Computed values

GGA-PBEsol predicts that Ti substituting for Ba in tetragonal BaO2 (I4/mmm) (1 in 8) has a doped-site bond distance d_avg, averaged over the 10 nearest neighbours of 2.447 Å and a lattice volume change on a per-atom basis of -0.927 %.
r²SCAN predicts that a substitutional bismuth impurity at the barium site (10-fold site) in tribarium silicate (I4/mcm, tetragonal) (1 out of 12) has a doped-site bond distance d_avg, averaged over the 10 nearest neighbours of 3.023 Å and a lattice volume change on a per-atom basis of 4.254 %.
r²SCAN predicts that a substitutional antimony impurity at the silicon site (site 1 of 2) in Ti2Si3 (Fmmm, orthorhombic) (1 out of 18) has a doped-site bond distance d_avg, averaged over the 10 nearest neighbours of 2.975 Å and a lattice volume change on a per-atom basis of 2.069 %.
r²SCAN gives Ni substituting for Mn in CaMn4Al8 (I4/mmm) (12.5% Ni) (remark: doubtful: the cells may be in different spin or electronic states, so their differences needn't come from the stated change) a doped-site bond distance d_avg, averaged over the 10 nearest neighbours of 2.603 Å.
r²SCAN predicts that Co substituting for Cu (site 2 of 2) in MgCu2Zn10 (P-1) (1 in 4) has a doped-site bond distance d_avg, averaged over the 10 nearest neighbours of 2.495 Å and a lattice volume change on a per-atom basis of -0.621 %.
r²SCAN predicts that a substitutional tungsten impurity at the vanadium site (site 1 of 2) in V3CaSb4 (Fmmm, orthorhombic) (1 out of 12) (remark: doubtful: the cell, or its vacuum, may be too small for this result) has a doped-site bond distance d_avg, averaged over the 10 nearest neighbours of 2.810 Å.
r²SCAN predicts that a substitutional tellurium impurity at the bismuth site in BiNa2Cs (P-3m1, trigonal) (1 out of 8) has a doped-site bond distance d_avg, averaged over the 10 nearest neighbours of 3.570 Å and a lattice volume change on a per-atom basis of 27.58 %.
r²SCAN predicts that a substitutional copper impurity at the silver site in φ-In2Ag (I4/mcm, tetragonal) (1 out of 8) has a doped-site bond distance d_avg, averaged over the 10 nearest neighbours of 2.853 Å and a lattice volume change on a per-atom basis of -1.596 %.
r²SCAN predicts that Sb substituting for In in TlSe-type InGaTe2 (I4/mcm) (1 in 8) (remark: doubtful: the cell's symmetry or starting geometry may have kept it from a lower structure) has a doped-site bond distance d_avg, averaged over the 10 nearest neighbours of 3.488 Å.
r²SCAN predicts that a substitutional antimony impurity at the aluminum site in AlPt3 (P4/mbm, tetragonal) (1 out of 8) (remark: doubtful: the cells may differ in a second way, such as a distortion that only some of them made, so their differences needn't come from the stated change) has a doped-site bond distance d_avg, averaged over the 10 nearest neighbours of 2.786 Å.